Computed values

With ωB97M-V/SMD//B3LYP-D4, we obtain for the aqueous cleavage of the Si-O bond of Si(OH)2-O in the ring Si(OH)2O(SiH2O)3 (a cluster model of SiO2) by HF with HCl (3 more waters included explicitly, 1 mol dm⁻³ etchant with its components already associated, proceeds associatively) (remark: this method missed its lab check) an IM3 adduct electronic energy (vs. free reactants) of -42.0 kJ mol⁻¹, an Eel(TS4, Si–O cleavage) − Eel(separated reactants) of -39.5 kJ mol⁻¹ and an Eel(product complex) − Eel(separated reactants) of -66.0 kJ mol⁻¹. With ωB97M-V/SMD//B3LYP-D4, we obtain for the 2HF-mediated cleavage of the Si–N bond in the SiO_xN_y cluster Si(OSiH₃)₂(NH₂)–NHSiH₃ in aqueous solution (3 more waters included explicitly, 1 mol dm⁻³ etchant with its components already associated, proceeds associatively) (remark: this method missed its lab check) an IM3 adduct electronic energy (vs. free reactants) of -176.4 kJ mol⁻¹, an Eel(TS4, Si–N cleavage) − Eel(separated reactants) of -135.0 kJ mol⁻¹ and an Eel(product complex) − Eel(separated reactants) of -148.0 kJ mol⁻¹. With ωB97M-V/SMD//B3LYP-D4, we obtain for the aqueous cleavage of the Ti-N bond of Ti(NH2)3-NHTi(NH2)3 (a cluster model of a nitrogen-rich nitride of Ti) by H2O2 (keeping its O-O bond) (explicit solvation by 3 further H2O, 1 mol dm⁻³ etchant, mechanism in which the metal first coordinates the new ligand) (remark: this method missed its lab check; includes the metal's uptake of water; the metal may hold too few waters; forms with a further bridge, which can be much lower, were left out) a relative electronic energy of intermediate 3 (bond intact, new non-water group bound to the metal) vs. separated reactants of -584.5 kJ mol⁻¹ and an Eel(TS4, Ti–N cleavage) − Eel(separated reactants) of -548.8 kJ mol⁻¹. Calculations on the aqueous cleavage of the Si-N bond of SiF3-N(CH3)SiH3 (a cluster model of SiCN) by OH⁻ (3 further explicit waters, etchant at 1 mol/L, associative path) with ωB97M-V/SMD//B3LYP-D4 (remark: this method missed its lab check) yield an IM3 adduct electronic energy (vs. free reactants) of -119.7 kJ mol⁻¹, an Eel(TS4, Si–N cleavage) − Eel(separated reactants) of -117.2 kJ mol⁻¹ and an Eel(product complex) − Eel(separated reactants) of -178.9 kJ mol⁻¹.